Computed values

DFT-PBE predicts that PdNiAg$_{2}$ (Pmmm, no. 47) (spins ferromagnetic) has a lattice parameter a of 2.802 Å, a lattice parameter b of 3.941 Å, a c lattice constant of 5.596 Å, a ρ$_{calc}$ of 10.23 g/cm³ and a mean nearest-neighbour (NN) spacing of 2.746 Å. AM05 predicts that Hg2TeS (P-4m2) has a cell volume per atom of 29.3 A^3/atom. DFT-r2SCAN gives WMoN2 (Imm2) (+1% uniaxial strain along [100]) a near-Fermi-level density of states (DOS, window half-width ≈ 0.2 eV) of 0.511 states/eV per atom, an average electron speed at the Fermi level of 5.972 10⁵ m/s, an E(ε) − E(0) of 1.709 meV/atom and a uniaxial stress (+ tensile, − compressive) of 5.469 GPa. EAM (force field) predicts that Co$_{3}$Pd$_{5}$Ni$_{2}$ (P3m1, no. 156) (-1.5% uniaxial strain along [11-20]) has a cell volume per atom of 13.1 A^3/atom. DFT-PBEsol predicts that Hf3Ti2Ga3 (P63/mcm) (+0.8% biaxial strain in the (0001) plane) has a maximum local spin moment of 0.163 μB, an E(ε) − E(0) of 2.421 meV/atom and an average in-plane stress (σ$_{xx}$ + σ$_{yy}$)/2 (tensile > 0) of 2.404 GPa. HSEsol predicts that a sheet of WTe2 (-1% biaxial strain in its plane) (remark: doubtful: the step to a band edge, which was taken from another method's bands, may not hold here) has a calculated minimum vertical band gap of 1.883 eV. PET-OMAD-S (machine-learned potential) predicts that SnZrGe$_{2}$ (P3m1, no. 156) has a bulk modulus B$_{0}$ of 68 GPa. DFT-PBE gives FeSbS$_{2}$Te$_{2}$ (P-6m2, no. 187) a near-Fermi-level density of states (DOS, window half-width ≈ 0.2 eV) of 0.637 states/eV per atom, a DOS spin polarization near E$_{F}$ of -11.90 % and a maximum local spin moment of 1.401 μB.